Relaxed structures from a DFT study of Be on Hf's site in HfZrO4 (P21)

They can include metastable forms and reference structures, such as a clean host or a free molecule. Learned potentials proposed many of the starting structures, and made any amorphous part.

A periodic cell (BeHf15O64Zr16, charge -1, net moment 1 μB), relaxed in HSE06 with forces of up to 0.16 eV/Å left:
96
Lattice="-0.0046 0 10.5321 10.0993 0 5.2652 -0.0023 10.1551 5.266" pbc="T T T"
O 2.224 0.704 1.878
Zr 1.139 2.5 2.399
Zr 3.9 0.002 2.835
O 2.849 3.253 3.339
O 0.218 1.267 3.87
O 5.227 1.282 3.861
O 0.191 6.356 3.856
O 0.168 3.812 4.045
O 7.85 0.737 4.548
O 2.869 0.728 4.56
O 2.855 5.814 4.555
Hf 3.85 2.547 5.091
Hf 1.161 0.009 5.417
Hf 1.171 5.061 5.421
Hf 6.196 0.014 5.46
O 2.185 3.287 5.975
O 7.232 3.257 5.971
O 2.244 8.49 5.967
O 4.817 1.284 6.48
O 4.896 6.36 6.461
O 9.739 1.369 6.625
O 4.869 3.819 6.685
O 2.14 0.712 7.199
O 7.151 0.68 7.209
O 7.234 5.805 7.185
O 2.203 5.859 7.151
Zr 1.143 2.535 7.744
Zr 6.222 2.53 7.731
Zr 6.251 7.612 7.718
Zr 1.157 7.677 7.685
Zr 8.945 0.024 8.007
Zr 3.814 0 8.089
Zr 3.85 5.077 8.058
Zr 8.932 5.099 8.071
O 2.862 3.242 8.604
O 7.904 3.283 8.599
O 8.009 8.319 8.622
O 2.872 8.354 8.612
O 0.014 1.367 8.982
O 5.207 1.268 9.116
O 5.224 6.345 9.096
O 0.175 6.377 9.096
O 0.179 3.833 9.327
O 5.215 3.805 9.333
O 0.178 8.906 9.297
O 5.257 8.881 9.319
O 7.896 0.758 9.803
O 2.856 5.808 9.811
O 7.899 5.806 9.834
O 2.879 0.671 9.889
Hf 8.911 2.543 10.337
Hf 3.867 7.61 10.35
Hf 3.847 2.522 10.368
Hf 8.892 7.609 10.461
Hf 6.219 0.009 10.681
Hf 1.155 5.09 10.686
Hf 6.216 5.07 10.697
O 2.188 3.296 11.233
O 7.235 3.283 11.238
O 2.177 8.337 11.214
O 7.173 8.336 11.228
O 4.866 1.275 11.74
O 9.902 1.281 11.685
O 4.849 6.34 11.723
O 9.934 6.312 11.731
O 9.904 3.807 11.947
O 4.862 3.808 11.953
O 9.797 8.787 11.986
O 4.82 8.887 11.954
O 7.198 0.751 12.435
O 2.165 5.807 12.439
O 7.229 5.823 12.442
Zr 6.223 2.561 13.004
Zr 1.178 7.611 12.953
Zr 6.203 7.627 13.005
Zr 8.895 0.076 13.29
Zr 3.841 5.063 13.324
Zr 8.908 5.081 13.339
O 7.877 3.313 13.884
O 2.842 8.313 13.867
O 7.865 8.339 13.898
O 5.212 6.337 14.365
O 0.022 8.85 14.489
O 5.206 3.814 14.597
O 5.202 8.878 14.605
O 7.903 5.832 15.093
Hf 8.945 2.474 15.638
Hf 3.861 7.601 15.627
Hf 8.914 7.644 15.599
Hf 6.241 5.053 15.96
Be 2.194 10.068 16.309
O 7.251 8.38 16.528
O 9.901 6.376 16.987
O 9.937 3.864 17.202
O 4.885 8.89 17.226
O 9.916 8.915 17.181

A periodic cell (BeHf15O64Zr16, charge +4), relaxed in DD-RSH-CAM with forces of up to 0.20 eV/Å left:
96
Lattice="-0.0046 0 10.5321 10.0993 0 5.2652 -0.0023 10.1551 5.266" pbc="T T T"
O 2.398 0.931 1.738
Zr 1.146 2.582 2.515
O 2.8 3.343 3.446
O 0.169 1.235 3.829
O 5.255 1.232 3.843
O 0.126 6.304 3.806
O 0.176 3.78 4.074
O 2.808 0.786 4.442
Hf 3.866 2.505 5.112
Hf 1.216 5.057 5.395
O 0.825 9.188 5.559
O 7.277 3.262 6.043
O 2.287 3.39 6.085
O 4.914 1.204 6.414
O 4.963 6.269 6.367
O 9.982 1.268 6.457
O 4.914 3.734 6.735
O 0.108 8.817 6.708
O 2.353 5.99 7.003
O 7.305 5.843 7.105
O 7.257 0.715 7.171
O 2.277 0.825 7.228
Zr 6.27 7.551 7.685
Zr 1.184 2.536 7.754
Zr 6.228 2.453 7.776
Zr 3.868 4.994 7.998
Zr 8.908 5.028 8.007
Zr 1.267 7.363 8.009
Zr 8.916 0.017 8.087
Zr 3.981 10.123 8.075
O 2.846 8.455 8.544
O 7.902 3.239 8.619
O 7.966 8.29 8.631
O 2.796 3.315 8.763
O 5.161 6.281 9.014
O 4.915 1.179 9.11
O 0.084 6.251 9.13
O 0.242 1.195 9.159
O 5.213 3.74 9.35
O 5.267 8.845 9.273
O 0.162 3.761 9.351
O 0.188 8.819 9.467
O 2.641 6.046 9.606
O 7.825 0.777 9.744
O 7.82 5.719 9.706
Hf 3.905 7.578 10.314
Hf 8.924 2.51 10.367
Hf 8.747 7.319 10.423
Hf 3.871 2.585 10.485
Be 0.832 0.731 10.578
Hf 6.203 4.982 10.673
Hf 1.173 5.06 10.695
Hf 6.282 10.141 10.663
O 2.395 0.966 10.836
Hf 1.211 10.118 10.757
O 7.288 3.284 11.297
O 7.324 8.413 11.259
O 2.313 3.507 11.417
O 2.387 8.492 11.367
O 4.9 6.292 11.631
O 4.935 1.239 11.729
O 9.944 1.241 11.74
O 10.012 6.312 11.754
O 9.957 3.784 11.95
O 4.965 8.815 11.894
O 4.918 3.754 11.974
O 2.273 5.941 12.337
O 7.364 5.894 12.279
O 7.273 0.701 12.424
Zr 6.339 7.585 12.949
Zr 6.27 2.48 13.016
Zr 1.285 7.539 13.065
Zr 3.905 10.003 13.136
Zr 3.82 4.997 13.269
Zr 8.887 4.999 13.299
O 8.028 8.34 13.821
O 7.881 3.297 13.927
O 2.794 8.517 14.126
O 5.201 6.303 14.259
O 5.348 8.816 14.486
O 5.193 3.769 14.609
O 2.782 5.952 14.941
O 7.91 0.781 15.049
O 7.823 5.855 14.992
O 0.082 8.752 14.985
Hf 4.079 7.492 15.479
Hf 8.907 2.521 15.654
Hf 8.878 7.543 15.657
Hf 6.276 4.964 15.947
Hf 6.21 10.117 15.937
O 7.264 8.397 16.52
O 9.964 6.339 16.976
O 4.792 8.815 17.11
O 9.951 3.795 17.222
O 10.083 8.874 17.442
Zr 8.891 10.126 18.619

A periodic cell (BeHf15O64Zr16, charge +3, net moment 1 μB), relaxed in DD-RSH-CAM with forces of up to 0.18 eV/Å left:
96
Lattice="-0.0046 0 10.5321 10.0993 0 5.2652 -0.0023 10.1551 5.266" pbc="T T T"
Zr 1.141 2.578 2.504
O 2.816 3.322 3.435
O 0.161 1.226 3.796
O 5.259 1.229 3.844
O 0.181 6.334 3.84
O 0.177 3.779 4.085
O 2.812 0.783 4.447
O 7.934 0.751 4.529
Hf 3.88 2.506 5.111
Hf 1.218 5.048 5.423
O 7.267 3.237 6.05
O 2.298 3.377 6.084
O 4.914 1.205 6.419
O 10.019 1.26 6.419
O 4.965 6.271 6.399
O 4.916 3.735 6.753
O 2.299 6.02 7.049
O 7.258 0.696 7.173
O 2.259 0.782 7.235
O 7.307 5.841 7.156
Zr 6.281 7.566 7.717
Zr 1.195 2.536 7.75
Zr 6.235 2.454 7.792
Zr 1.098 7.512 7.905
Zr 3.844 5.025 8.016
Zr 8.927 5.069 8.072
Zr 3.968 10.11 8.077
O 2.798 8.443 8.528
O 7.888 3.296 8.64
O 7.982 8.334 8.642
O 2.808 3.285 8.752
O 5.183 6.294 9.02
O 0.23 1.234 9.128
O 4.92 1.191 9.115
O 0.107 6.291 9.122
O 5.25 8.842 9.274
O 0.17 3.777 9.37
O 5.228 3.758 9.366
O 0.15 8.84 9.468
O 7.806 0.795 9.748
O 2.754 5.917 9.698
O 7.88 5.815 9.801
Hf 3.889 7.553 10.305
Hf 8.908 2.495 10.354
Hf 8.874 7.48 10.45
Be 0.856 0.726 10.525
Hf 3.885 2.61 10.487
Hf 6.245 5.016 10.681
Hf 1.184 5.059 10.7
Hf 1.201 10.122 10.726
Hf 6.283 10.133 10.669
O 2.424 0.982 10.837
O 7.293 3.289 11.296
O 2.334 8.449 11.313
O 7.281 8.364 11.252
O 2.298 3.49 11.413
O 4.901 6.301 11.644
O 4.935 1.249 11.727
O 9.949 1.24 11.717
O 9.964 6.247 11.742
O 4.936 8.821 11.889
O 4.922 3.768 11.984
O 9.966 3.764 11.971
O 9.928 8.696 12.107
O 2.404 0.934 12.263
O 7.262 0.715 12.422
O 7.285 5.818 12.402
O 2.264 5.913 12.377
Zr 6.267 2.495 13.015
Zr 1.264 7.552 12.992
Zr 6.309 7.572 12.96
Zr 3.919 10.01 13.148
Zr 8.893 0.003 13.312
Zr 3.831 5 13.291
Zr 8.897 4.996 13.316
Zr 8.95 10.085 13.296
O 7.904 3.259 13.928
O 7.93 8.317 13.909
O 2.832 8.449 14.053
O 5.214 6.303 14.298
O 5.312 8.83 14.502
O 5.211 3.769 14.623
O 0.189 8.823 14.706
O 2.827 5.899 14.998
O 7.872 5.802 15.067
Hf 4.074 7.48 15.498
O 1.039 9.244 15.631
Hf 8.913 2.52 15.663
Hf 8.87 7.555 15.678
Hf 6.21 10.126 15.928
Hf 6.28 4.96 15.981
O 7.242 8.395 16.546
O 9.97 6.336 16.993
O 4.776 8.817 17.122
O 9.932 3.802 17.246
O 10.021 8.87 17.355

A periodic cell (BeHf15O64Zr16, charge +2), relaxed in DD-RSH-CAM with forces of up to 0.13 eV/Å left:
96
Lattice="-0.0046 0 10.5321 10.0993 0 5.2652 -0.0023 10.1551 5.266" pbc="T T T"
O 2.308 0.834 1.651
Zr 1.132 2.548 2.399
O 2.825 3.252 3.318
O 0.122 1.287 3.737
O 5.218 1.242 3.796
O 0.221 6.449 3.878
O 0.176 3.854 4.042
O 2.778 0.816 4.436
Hf 3.844 2.543 5.061
Hf 1.155 5.114 5.365
Hf 1.204 0.018 5.458
O 7.252 3.257 6.017
O 2.262 3.41 6.027
O 9.926 1.226 6.336
O 2.29 7.248 6.273
O 4.871 1.221 6.376
O 4.93 6.264 6.443
O 4.918 3.744 6.741
O 2.291 6.046 7.056
O 7.204 0.722 7.159
O 7.28 5.858 7.157
O 2.23 0.804 7.252
Zr 1.183 2.596 7.72
Zr 6.276 7.611 7.724
Zr 6.244 2.467 7.752
Zr 1.048 7.688 7.931
Zr 3.993 5.003 8.096
Zr 8.912 5.137 8.085
Zr 3.931 10.126 8.053
O 7.874 3.345 8.612
O 7.938 8.379 8.633
O 2.788 8.473 8.638
O 2.835 3.305 8.69
O 4.898 1.227 9.075
O 0.144 1.362 9.054
O 5.246 6.321 9.074
O 0.137 6.369 9.162
O 0.183 3.869 9.328
O 5.219 8.865 9.28
O 5.22 3.795 9.365
O 0.135 8.926 9.45
O 7.777 0.848 9.726
O 2.795 5.898 9.701
O 7.943 5.874 9.809
Be 0.643 0.398 10.335
Hf 8.907 2.542 10.32
Hf 3.87 7.582 10.337
Hf 9.019 7.711 10.431
Hf 3.857 2.588 10.455
Hf 6.263 10.153 10.642
O 2.262 0.76 10.748
Hf 1.171 5.126 10.713
Hf 6.306 5.074 10.688
O 7.289 3.306 11.261
O 2.253 3.462 11.316
O 7.314 8.416 11.265
O 2.332 8.507 11.356
O 4.887 1.24 11.689
O 9.962 1.299 11.663
O 4.898 6.317 11.658
O 9.928 6.335 11.785
O 4.905 3.753 11.942
O 9.961 3.84 11.936
O 4.933 8.831 11.894
O 9.944 8.821 12.086
O 7.249 0.738 12.4
O 7.247 5.815 12.432
O 2.234 5.967 12.392
Zr 6.277 2.509 12.996
Zr 6.31 7.599 12.97
Zr 1.22 7.679 13.051
Zr 3.904 10.021 13.14
Zr 8.921 0.014 13.345
Zr 3.829 5.022 13.258
Zr 8.921 5.08 13.311
Zr 8.913 10.149 13.255
O 7.896 3.325 13.888
O 7.932 8.35 13.911
O 2.832 8.438 14.069
O 5.231 6.319 14.315
O 5.293 8.861 14.51
O 5.206 3.782 14.6
O 0.151 9.127 14.793
O 7.864 0.822 15.031
O 2.897 5.722 14.979
O 7.884 5.837 15.082
Hf 4.025 7.468 15.519
Hf 8.928 2.57 15.616
Hf 8.874 7.599 15.682
Hf 6.209 10.14 15.932
Hf 6.268 4.988 15.958
O 7.235 8.406 16.533
O 9.931 6.383 17.04
O 9.923 3.828 17.212
O 4.803 8.829 17.153
O 9.989 8.91 17.304

A periodic cell (BeHf15O64Zr16, charge +1, net moment 1 μB), relaxed in DD-RSH-CAM with forces of up to 0.14 eV/Å left:
96
Lattice="-0.0046 0 10.5321 10.0993 0 5.2652 -0.0023 10.1551 5.266" pbc="T T T"
O 2.133 0.626 1.768
Zr 1.06 2.64 2.474
O 2.838 3.275 3.326
O 5.265 1.267 3.821
O 0.184 6.36 3.824
O 0.204 1.287 3.858
O 0.167 3.834 4.048
O 2.842 0.756 4.434
O 7.912 0.764 4.544
O 2.862 5.816 4.518
Hf 3.85 2.542 5.061
Hf 1.188 0.019 5.43
Hf 6.286 0 5.415
Hf 1.189 5.098 5.439
Be 1.033 9.161 5.472
O 2.16 8.156 5.926
O 2.21 3.304 5.969
O 7.252 3.261 5.997
O 4.869 1.24 6.388
O 4.9 6.316 6.421
O 9.738 1.442 6.661
O 4.892 3.775 6.707
O 7.26 5.844 7.14
O 7.153 0.691 7.216
O 2.22 0.772 7.242
O 2.181 5.765 7.204
Zr 6.253 2.512 7.72
Zr 1.165 2.577 7.735
Zr 1.204 7.604 7.744
Zr 6.278 7.596 7.7
Zr 8.972 0.047 8.008
Zr 3.874 5.054 8.033
Zr 8.914 5.128 8.052
Zr 4.003 10.106 8.112
O 7.896 3.326 8.605
O 2.888 8.363 8.594
O 7.938 8.366 8.601
O 2.854 3.253 8.685
O 0.043 1.408 8.964
O 4.896 1.259 9.117
O 0.183 6.38 9.112
O 5.225 6.354 9.055
O 5.256 3.828 9.34
O 0.175 3.867 9.339
O 0.193 8.925 9.335
O 5.247 8.897 9.299
O 7.822 0.828 9.746
O 2.869 5.823 9.803
O 7.901 5.865 9.785
Hf 3.881 7.576 10.339
Hf 8.927 7.626 10.345
Hf 8.909 2.547 10.351
Hf 3.934 2.693 10.424
Hf 1.175 5.115 10.694
Hf 6.269 5.104 10.687
O 2.018 0.457 11.012
O 7.249 3.304 11.248
O 7.285 8.379 11.238
O 2.195 3.296 11.28
O 2.282 8.44 11.275
O 4.792 1.251 11.711
O 9.938 1.286 11.673
O 4.904 6.343 11.691
O 9.928 6.362 11.731
O 4.893 3.817 11.945
O 9.918 3.83 11.943
O 4.936 8.845 11.9
O 10.026 8.913 11.906
O 7.238 0.772 12.424
O 7.264 5.825 12.424
O 2.212 5.881 12.426
Zr 6.278 2.557 13.008
Zr 6.303 7.598 13.001
Zr 1.193 7.658 13.021
Zr 3.923 10.056 13.134
Zr 8.949 0.037 13.328
Zr 3.841 5.075 13.316
Zr 8.933 5.098 13.336
O 7.963 8.359 13.847
O 7.867 3.353 13.908
O 2.883 8.433 13.908
O 5.211 6.344 14.328
O 5.197 3.809 14.595
O 5.27 8.892 14.551
O 0.24 8.897 14.659
O 7.885 5.879 15.062
Hf 8.972 2.498 15.623
Hf 3.906 7.575 15.59
Hf 8.928 7.643 15.611
Hf 6.256 5.032 15.942
Hf 6.219 10.151 15.948
O 7.27 8.423 16.499
O 9.947 6.42 16.983
O 9.948 3.927 17.217
O 4.879 8.863 17.192
O 9.979 8.929 17.243

A periodic cell (BeHf15O64Zr16), relaxed in DD-RSH-CAM:
96
Lattice="-0.0046 0 10.5321 10.0993 0 5.2652 -0.0023 10.1551 5.266" pbc="T T T"
O 2.242 0.789 1.769
Zr 1.085 2.581 2.425
O 2.826 3.282 3.342
O 5.232 1.251 3.793
O 0.188 6.377 3.835
O 0.195 1.278 3.85
O 0.154 3.832 4.054
O 2.833 0.756 4.451
O 7.888 0.766 4.542
O 2.859 5.801 4.527
Hf 3.841 2.532 5.054
Hf 1.187 0.021 5.419
Hf 1.186 5.088 5.438
Be 1.183 9.331 5.465
O 2.17 8.146 5.939
O 2.205 3.294 5.976
O 7.238 3.257 6.003
O 4.859 1.229 6.378
O 4.901 6.31 6.424
O 9.701 1.438 6.656
O 4.881 3.763 6.726
O 7.138 0.682 7.216
O 2.174 5.742 7.207
O 7.259 5.835 7.152
O 2.206 0.758 7.259
Zr 6.234 2.492 7.734
Zr 1.155 2.571 7.74
Zr 1.203 7.614 7.724
Zr 6.276 7.59 7.718
Zr 8.967 0.044 7.996
Zr 3.939 10.117 8.047
Zr 3.859 5.027 8.056
Zr 8.915 5.12 8.069
O 7.865 3.336 8.618
O 2.878 8.366 8.593
O 7.957 8.364 8.609
O 2.832 3.227 8.697
O -0.003 1.43 8.948
O 4.903 1.237 9.091
O 5.221 6.323 9.053
O 0.168 6.384 9.112
O 0.168 3.875 9.349
O 0.187 8.924 9.335
O 5.247 8.871 9.299
O 5.206 3.785 9.377
O 7.82 0.827 9.745
O 2.847 5.844 9.796
O 7.903 5.877 9.797
Hf 8.913 2.546 10.344
Hf 3.881 7.577 10.333
Hf 8.978 7.666 10.355
Hf 3.859 2.602 10.453
Hf 1.163 5.131 10.708
Hf 6.266 5.073 10.674
Hf 6.268 10.138 10.672
O 2.176 0.591 10.877
O 7.311 8.387 11.247
O 7.258 3.299 11.255
O 2.209 3.393 11.303
O 2.284 8.447 11.274
O 4.87 1.24 11.695
O 9.947 1.29 11.661
O 4.906 6.323 11.672
O 9.926 6.372 11.733
O 4.936 8.83 11.902
O 10.06 8.951 11.909
O 4.876 3.778 11.96
O 9.914 3.832 11.951
O 7.263 0.765 12.419
O 7.252 5.81 12.428
O 2.214 5.912 12.435
Zr 6.27 2.539 13.005
Zr 6.299 7.582 12.996
Zr 1.195 7.676 13.027
Zr 3.914 10.045 13.139
Zr 8.948 0.035 13.327
Zr 3.829 5.057 13.308
Zr 8.925 5.095 13.339
O 7.856 3.362 13.911
O 7.959 8.347 13.85
O 2.893 8.415 13.907
O 5.203 6.33 14.318
O 5.194 3.798 14.609
O 5.277 8.874 14.554
O 0.284 8.938 14.662
O 7.876 5.875 15.072
Hf 8.95 2.505 15.622
Hf 3.903 7.568 15.597
Hf 8.93 7.639 15.61
Hf 6.23 10.134 15.942
Hf 6.248 5.024 15.951
O 7.275 8.408 16.51
O 9.936 6.423 16.998
O 9.942 3.915 17.217
O 4.888 8.85 17.195
O 9.975 8.931 17.235

A periodic cell (BeHf15O64Zr16, charge -1, net moment 1 μB), relaxed in DD-RSH-CAM with forces of up to 0.25 eV/Å left:
96
Lattice="-0.0046 0 10.5321 10.0993 0 5.2652 -0.0023 10.1551 5.266" pbc="T T T"
O 2.252 0.711 1.867
Zr 1.171 2.474 2.413
O 2.835 3.265 3.355
O 0.155 6.301 3.808
O 0.208 1.283 3.88
O 5.229 1.272 3.851
O 0.149 3.806 4.082
O 2.851 0.754 4.538
O 2.819 5.839 4.547
O 7.859 0.739 4.56
Hf 3.848 2.537 5.108
Hf 1.175 0.006 5.425
Hf 1.155 5.07 5.42
O 2.203 3.323 5.995
O 7.263 3.279 5.992
O 2.25 8.504 6.013
O 4.876 6.33 6.422
O 4.842 1.266 6.461
O 9.764 1.312 6.631
O 4.884 3.802 6.712
O 2.173 0.741 7.2
O 7.159 0.703 7.209
O 7.231 5.8 7.162
O 2.204 5.867 7.166
Zr 6.218 2.518 7.732
Zr 1.24 7.622 7.727
Zr 6.214 7.583 7.711
Zr 1.147 2.534 7.755
Zr 8.907 5.039 8.038
Zr 8.897 0.103 8.086
Zr 3.855 5.05 8.065
Zr 3.913 10.152 8.114
O 2.853 3.251 8.631
O 7.902 3.256 8.613
O 2.867 8.351 8.633
O 7.816 8.363 8.598
O -0.004 1.392 8.971
O 5.208 1.262 9.109
O 5.194 6.334 9.077
O 0.173 6.378 9.085
O 0.194 8.916 9.277
O 0.167 3.847 9.355
O 5.207 3.8 9.352
O 5.188 8.881 9.366
O 7.892 0.772 9.811
O 2.833 5.825 9.801
O 7.877 5.809 9.776
O 2.908 0.662 9.897
Hf 8.9 7.605 10.248
Hf 3.858 2.501 10.378
Hf 8.926 2.548 10.377
Hf 3.851 7.595 10.388
Hf 1.173 5.082 10.714
Hf 6.228 5.059 10.701
Hf 6.216 10.13 10.721
O 7.227 8.334 11.222
O 2.218 3.302 11.257
O 7.257 3.301 11.258
O 2.193 8.38 11.254
O 4.891 1.266 11.746
O 9.943 1.289 11.686
O 4.877 6.331 11.704
O 9.94 6.402 11.698
O 9.77 8.831 11.948
O 4.889 3.798 11.98
O 9.919 3.837 11.973
O 4.869 8.867 11.987
O 7.249 0.759 12.435
O 2.188 5.831 12.442
O 7.243 5.819 12.431
Zr 6.253 2.534 13.016
Zr 6.242 7.606 12.99
Zr 1.138 7.656 13.016
Zr 3.831 5.054 13.32
Zr 8.905 5.09 13.347
Zr 3.826 10.132 13.359
O 7.939 8.367 13.834
O 7.866 3.346 13.914
O 2.869 8.318 13.872
O 5.192 6.333 14.335
O 0.079 8.809 14.461
O 5.186 3.804 14.625
O 5.227 8.869 14.619
O 7.879 5.873 15.064
Hf 8.95 2.456 15.639
Hf 3.859 7.594 15.605
Hf 8.93 7.641 15.596
Hf 6.243 5.043 15.95
Hf 6.228 10.145 15.98
Be 2.221 10.057 16.31
O 7.249 8.366 16.485
O 9.909 6.367 16.977
O 9.904 8.911 17.149
O 9.966 3.82 17.228
O 4.89 8.886 17.244
Zr 8.941 10.144 18.609

A periodic cell (BeHf15O64Zr16, charge -2), relaxed in DD-RSH-CAM with forces of up to 0.37 eV/Å left:
96
Lattice="-0.0046 0 10.5321 10.0993 0 5.2652 -0.0023 10.1551 5.266" pbc="T T T"
O 2.242 0.717 1.858
Zr 1.146 2.486 2.402
O 2.835 3.267 3.349
O 0.206 1.256 3.847
O 5.215 1.265 3.831
O 0.174 6.318 3.836
O 0.144 3.795 4.075
O 2.849 0.752 4.539
O 2.836 5.823 4.545
O 7.848 0.754 4.556
Hf 3.85 2.531 5.092
Hf 1.165 0.001 5.409
Hf 1.169 5.054 5.422
O 2.207 3.306 5.988
O 7.25 3.274 5.988
O 2.295 8.501 5.999
O 4.883 6.328 6.429
O 4.843 1.266 6.45
O 9.747 1.38 6.62
O 4.882 3.8 6.713
O 2.205 5.86 7.15
O 2.167 0.731 7.195
O 7.165 0.696 7.2
O 7.238 5.809 7.172
Zr 1.143 2.527 7.745
Zr 6.224 2.509 7.732
Zr 6.236 7.595 7.74
Zr 1.149 7.669 7.68
Zr 8.95 0.012 7.987
Zr 3.839 5.059 8.056
Zr 8.909 5.077 8.075
Zr 3.887 10.133 8.1
O 2.847 3.249 8.622
O 7.884 3.29 8.615
O 2.832 8.371 8.637
O 7.828 8.38 8.645
O 5.197 1.26 9.096
O 5.188 6.336 9.074
O 0.156 6.383 9.083
O 0.166 8.907 9.301
O 5.2 3.8 9.358
O 0.165 3.85 9.354
O 5.18 8.874 9.37
O 7.89 0.765 9.788
O 2.83 5.82 9.803
O 7.882 5.846 9.801
O 2.885 0.671 9.884
Hf 3.849 2.502 10.374
Hf 8.911 2.515 10.351
Hf 3.832 7.595 10.375
Hf 8.968 7.675 10.354
Hf 1.157 5.1 10.716
Hf 6.237 5.067 10.69
Hf 6.211 10.131 10.72
O 2.208 3.311 11.249
O 7.258 3.297 11.245
O 7.228 8.361 11.246
O 2.182 8.377 11.254
O 4.892 1.261 11.722
O 9.946 1.283 11.667
O 4.872 6.33 11.695
O 9.946 6.334 11.693
O 4.887 3.794 11.981
O 9.922 3.813 11.972
O 9.824 8.792 11.993
O 4.856 8.87 11.986
O 7.25 0.763 12.424
O 2.186 5.832 12.442
O 7.239 5.82 12.438
Zr 6.248 2.528 13.002
Zr 6.233 7.612 12.994
Zr 1.13 7.665 13.02
Zr 3.83 5.054 13.315
Zr 8.909 5.084 13.336
Zr 3.816 10.126 13.361
O 7.857 3.344 13.896
O 2.874 8.306 13.867
O 7.865 8.357 13.902
O 10.081 1.404 14.224
O 5.201 6.327 14.337
O 0.1 8.825 14.448
O 5.19 3.8 14.623
O 5.211 8.871 14.631
O 7.888 5.846 15.082
Hf 8.94 2.476 15.634
Hf 3.868 7.585 15.617
Hf 8.911 7.641 15.6
Hf 6.241 5.042 15.956
Hf 6.245 10.142 15.966
Be 2.18 10.047 16.292
O 7.25 8.369 16.524
O 9.907 6.387 16.993
O 9.96 3.868 17.232
O 9.899 8.917 17.153
O 4.905 8.883 17.261
Zr 8.937 10.139 18.611

A periodic cell (BeHf15O64Zr16, charge -1, net moment 1 μB), relaxed in DD-RSH-CAM with forces of up to 0.25 eV/Å left:
96
Lattice="-0.0046 0 10.5321 10.0993 0 5.2652 -0.0023 10.1551 5.266" pbc="T T T"
O 2.256 0.732 1.866
Zr 1.143 2.487 2.403
O 2.828 3.278 3.353
O 5.21 1.273 3.84
O 0.169 6.346 3.826
O 0.205 1.258 3.852
O 0.146 3.806 4.068
O 2.852 0.746 4.548
O 7.832 0.748 4.534
O 2.832 5.833 4.536
Hf 3.843 2.534 5.093
Hf 1.173 5.048 5.417
Hf 6.197 0.004 5.461
O 2.202 3.306 5.993
O 7.25 3.272 5.984
O 2.275 8.526 5.989
O 4.912 6.351 6.435
O 4.835 1.28 6.461
O 9.752 1.363 6.615
O 4.884 3.812 6.709
O 2.226 5.889 7.13
O 2.158 0.736 7.189
O 7.17 0.704 7.192
O 7.255 5.826 7.168
Zr 1.14 2.523 7.747
Zr 6.228 2.521 7.735
Zr 6.262 7.6 7.728
Zr 1.158 7.665 7.688
Zr 8.942 0.016 8.002
Zr 3.846 5.066 8.054
Zr 8.926 5.082 8.062
Zr 3.897 10.138 8.1
O 2.836 3.264 8.62
O 7.885 3.301 8.613
O 7.982 8.333 8.63
O 2.848 8.374 8.627
O 5.194 1.257 9.093
O 5.206 6.338 9.072
O 0.158 6.369 9.068
O 0.154 3.828 9.348
O 0.16 8.899 9.314
O 5.232 8.874 9.347
O 5.197 3.798 9.354
O 7.878 0.777 9.786
O 2.838 5.822 9.792
O 7.88 5.826 9.815
O 2.876 0.68 9.882
Hf 8.9 2.53 10.342
Hf 3.842 2.506 10.368
Hf 3.86 7.593 10.352
Hf 8.874 7.596 10.458
Hf 1.159 5.074 10.683
Hf 6.22 5.061 10.693
Hf 1.161 10.151 10.68
O 2.204 3.306 11.247
O 2.196 8.358 11.232
O 7.185 8.354 11.243
O 7.248 3.304 11.255
O 4.887 1.271 11.719
O 9.914 1.269 11.667
O 4.867 6.334 11.703
O 9.95 6.303 11.704
O 4.88 3.803 11.978
O 9.92 3.798 11.968
O 9.797 8.765 12.007
O 4.837 8.881 11.98
O 7.225 0.775 12.421
O 2.188 5.826 12.422
O 7.254 5.852 12.424
Zr 6.227 2.548 13.009
Zr 1.19 7.593 12.952
Zr 6.208 7.617 13.009
Zr 8.883 0.05 13.284
Zr 3.837 5.053 13.323
Zr 8.901 5.071 13.331
Zr 3.805 10.138 13.354
O 7.852 3.339 13.896
O 2.832 8.325 13.876
O 7.843 8.368 13.913
O 10.079 1.369 14.218
O 5.195 6.33 14.342
O 0.042 8.841 14.512
O 5.187 3.809 14.615
O 5.187 8.87 14.63
O 7.881 5.851 15.074
Hf 8.932 2.457 15.636
Hf 3.854 7.588 15.632
Hf 8.908 7.629 15.598
Hf 6.223 10.152 15.948
Hf 6.245 5.04 15.96
Be 2.22 10.075 16.318
O 7.276 8.401 16.546
O 9.923 6.37 16.963
O 9.959 3.859 17.228
O 9.936 8.903 17.206
O 4.913 8.885 17.256
